When magnesium molybdenum nitride (MgMoN$_{2}$) [P6$_{3}$/mmc] is calculated with r2SCAN, the maximum polar-mode LO frequency ω$_{LO}$ is 798 cm⁻¹.
When terbium platinum aluminum silicide (Tb$_{2}$PtAl$_{6}$Si$_{4}$) [R$\bar{3}$m] is calculated with r2SCAN, the relative increase in electrical resistivity with temperature at 300 K is 0.39 % per K, the specific electrical resistance at 77 K is 1.9 micro-ohm cm, the lowest 8 nm nanowire resistivity among the three axes at 300 K is 26 micro-ohm cm, the 300 K current-weighted mean free path of conduction electrons is 16 nm, the Drude momentum relaxation time at 300 K is 19 fs and the electronic part of the thermal conductivity at 300 K derived from the electrical resistivity via the W–F law is 46 W/(m·K).